Simulation summary

* ordered Cd0.25Zn0.75Se (Amm2, No. 38): PBEsol (remark: without LO-TO splitting) highest optical phonon frequency at Γ 227 cm^-1
* V3GaO8 (Cm): SevenNet-l3i5 (machine-learned potential) (remark: without LO-TO splitting) highest optical phonon frequency at Γ 870 cm^-1